lanthanum aluminum germanide La₂AlGe₂ in No. 15
functional: r2SCAN+rVV10
incompressibility: 73 GPa

Ag₂GeS₃ in No. 9
functional: DFT (r2SCAN)
incompressibility: 56 GPa

intermetallic RbMg₄Bi₃ in No. 123
functional: DFT (r2SCAN)
incompressibility: 22 GPa

potassium zinc tin telluride K₂ZnSnTe₄ in No. 121
functional: DFT (r2SCAN)
incompressibility: 20 GPa